## α-cristobalite SiO2(101) with single silanols (one OH per surface Si) at 4.9 per nm², reaction O-HfCl3* + MeOH → O-HfCl2(OMe)* + HCl (co-reactant's ligand exchange; following O-H* + HfCl4 → O-HfCl3* + HCl; the grafted Hf is bonded to one O and one OH of the surface), 1.63 nm² simulation cell
r²SCAN+rVV10 results
remark: not checked against measurements
adsorption energy before reaction (negative if bound): -1.19 eV
reaction energy (from the separated reactants to the separated products): 0.15 eV
reaction energy (from the separated reactants to the separated products, at the best site found): 0.03 eV
reaction energy (from the separated reactants to the adsorbed products, before desorption): -0.23 eV
desorption energy of the gaseous product: 0.38 eV

## otherwise Cl-covered Si(001)-2×1, reaction Si3H8(g) → Si2H5* + SiH3* (dissociative adsorption) at the two atoms of one dimer (bare Si and bare Si), 2.36 nm² cell
HSE06-D3(BJ)//r²SCAN+rVV10 with a ωB97M-V cluster correction results
remark: not checked against measurements
adsorption energy before reaction (negative if bound): -0.85 eV
reaction energy (from the separated reactants to the product): -2.87 eV